Cd6ZnHg3Se2Te8 (C2, monoclinic) by PBE (remark: doubtful: it relaxed to a cell whose proportions differ from the given one's by over 8%) → mixing enthalpy with respect to I-4m2 Cd3Hg2SeTe4 and I-4m2 Cd3Zn2SeTe4 0.665 meV/atom